gas-phase reaction Ru(CO)4(NMe3) → Ru(CO)4 + NMe3
functional: PBE0-D3(BJ)
Ru-N distance to the leaving ligand in the reactant: 2.247 Å
total Wiberg-Mayer bond order to the leaving ligand: 0.29
relaxed force constant of the bond that breaks: 125 N/m
Bader charge on the leaving ligand in the reactant: 0.17 e
electronic dissociation energy to unrelaxed fragments: 185 kJ/mol